Computed values

crystal, symmetry, case, method, remark, result
lone tin atom on a free-standing one-layer 1H-WS2 membrane with one missing S atom in the top face, -, "as adsorbed, incident from above", r2SCAN+rVV10, -, Bader charge of Sn 0.48 e; atomic moment of tin by Hirshfeld analysis 0.33 Bohr magnetons; net magnetic moment (spin) 2 Bohr magnetons; shortest Sn–W distance d_min 2.98 Å
zinc-blende ZnS, F-43m, "P migration by the interstitial mechanism, path: the lowest for long-range travel, charge -1", DFT (PBEsol), a rival form or path lies close; not checked against measurements, "migration volume ΔVm = ∂Em/∂P -0.4 Å3; biaxial strain sensitivity of the activation energy for migration, (001) plane, tension positive, signed minimum over orientations -55 meV/%; biaxial strain sensitivity of the activation energy for migration, (001) plane, tension positive, signed maximum over orientations 74 meV/%; smallest signed change in migration barrier per unit tensile strain over all orientations, uniaxial stress along [110] -32 meV/%; largest (most positive) strain coefficient of the migration energy among orientations, under uniaxial tension along [110] 76 meV/%"